* Al₄As₄CdTe (R3m): PET-OMAD-S (machine-learned potential) lowest optical phonon at the zone centre (negative if imaginary) 27.36 cm⁻¹
* CrF₆Pb (R3̄), on the lattice of CaCrF6: GGA-PBEsol lowest optical phonon at the zone centre (negative if imaginary) 82.21 cm⁻¹
* ordered Sn₀.₄Si₀.₆ (Cm): r²SCAN lowest optical phonon at the zone centre (negative if imaginary) 40.52 cm⁻¹
* InSc₈ZnZr₂ (I4/mmm): r²SCAN lowest optical phonon at the zone centre (negative if imaginary) 73.35 cm⁻¹
* AlN₆Sc₄Y (P3̄m1): LDA lowest optical phonon at the zone centre (negative if imaginary) 111.3 cm⁻¹
* Ag₄LaMg₂Sr₅ (I4/mmm): GGA-PBEsol lowest optical phonon at the zone centre (negative if imaginary) 41.30 cm⁻¹
* AlF₆Ir (R3̄): GGA-PBEsol lowest optical phonon at the zone centre (negative if imaginary) 156.0 cm⁻¹
* Cs₃Na₂RbSb₂ (P3m1): PET-OMAD-S (machine-learned potential) lowest optical phonon at the zone centre (negative if imaginary) 31.11 cm⁻¹
* O₇Pb₂SrZr (C2): SevenNet-l3i5 (machine-learned potential) lowest optical phonon at the zone centre (negative if imaginary) 58.39 cm⁻¹
* O₃PtSr (Imma), +1% biaxial strain in the (100) plane: HSE06 lowest optical phonon at the zone centre (negative if imaginary) 112.9 cm⁻¹
* HfPtS₄ (P3̄m1): rVV10 lowest optical phonon at the zone centre (negative if imaginary) 27.72 cm⁻¹
* AgNiY₂ (Amm2), +4.5% shear strain between [001] and [100]: r²SCAN lowest optical phonon at the zone centre (negative if imaginary) 93.93 cm⁻¹
* AgCuZnGeTe4 (I-4), -0.75% biaxial strain in the (001) plane: GGA-PBEsol lowest optical phonon at the zone centre (negative if imaginary) 39.94 cm⁻¹
* O₂PbSr (Pmmn), on the lattice of SrSnO2: r²SCAN lowest optical phonon at the zone centre (negative if imaginary) 22.96 cm⁻¹, mean electronic relative permittivity 4.570, long-wavelength refractive index (mean over directions) 2.138
* C₃HfNbW (P3m1): HSE06 lowest optical phonon at the zone centre (negative if imaginary) 90.11 cm⁻¹
* Ag3InCu2Sn2 (Amm2): GGA-PBEsol lowest optical phonon at the zone centre (negative if imaginary) 45.36 cm⁻¹
* CsMgSbBr6 (P312): r2SCAN+D3(BJ) lowest optical phonon at the zone centre (negative if imaginary) 26.18 cm⁻¹, mean electronic relative permittivity 3.257, long-wavelength refractive index (mean over directions) 1.805, birefringence (extraordinary less ordinary index) -0.188
* V8Pd (I4/mmm), at 3 GPa: MEAM (force field) lowest optical phonon at the zone centre (negative if imaginary) 134.1 cm⁻¹
* tantalum digermanide (P6₂22), at 5 GPa: GGA-PBEsol lowest optical phonon at the zone centre (negative if imaginary) 73.81 cm⁻¹
* MgAg4Sn (F-43m): HSE06 lowest optical phonon at the zone centre (negative if imaginary) -44.92 cm⁻¹
* CsO₄Rb₂Re (I4̄), +0.8% biaxial strain in the (001) plane: r²SCAN lowest optical phonon at the zone centre (negative if imaginary) 55.65 cm⁻¹, mean electronic relative permittivity 3.047, long-wavelength refractive index (mean over directions) 1.746, birefringence (extraordinary less ordinary index) -0.052
* Ir₇Ni (Fm3̄m): r²SCAN lowest optical phonon at the zone centre (negative if imaginary) 99.84 cm⁻¹
* HfRu2TiO8 (Cmmm): GGA-PBEsol lowest optical phonon at the zone centre (negative if imaginary) 92.45 cm⁻¹
* AlIrMgZr (F4̄3m): LDA lowest optical phonon at the zone centre (negative if imaginary) 154.5 cm⁻¹, mean electronic relative permittivity 19.33, long-wavelength refractive index (mean over directions) 4.397, birefringence (extraordinary less ordinary index) 0.000
* Co₃Ni₂Pt (P3m1): EAM (force field) lowest optical phonon at the zone centre (negative if imaginary) 50.25 cm⁻¹
* AuIn (I4₁/amd): GGA-PBEsol lowest optical phonon at the zone centre (negative if imaginary) 38.53 cm⁻¹
* FGaSe (P2₁/m): SevenNet-0+D3(BJ) (machine-learned potential) lowest optical phonon at the zone centre (negative if imaginary) 70.95 cm⁻¹
* GaRhS (Pmn2₁), +1% uniaxial strain along [010]: GGA-PBEsol lowest optical phonon at the zone centre (negative if imaginary) 83.22 cm⁻¹
* Al₂Ir₃Sc (P4/mmm): PET-MAD-S 1.6 (machine-learned potential) lowest optical phonon at the zone centre (negative if imaginary) 87.10 cm⁻¹
* AlLuO₈Ta₂ (Imm2): HSE06 lowest optical phonon at the zone centre (negative if imaginary) 54.28 cm⁻¹
* AgAlCuZn (F4̄3m): PET-OMat-S (machine-learned potential) lowest optical phonon at the zone centre (negative if imaginary) 108.3 cm⁻¹
* WPtCu (P4/nmm), -2% biaxial strain in the (110) plane: r²SCAN lowest optical phonon at the zone centre (negative if imaginary) 51.48 cm⁻¹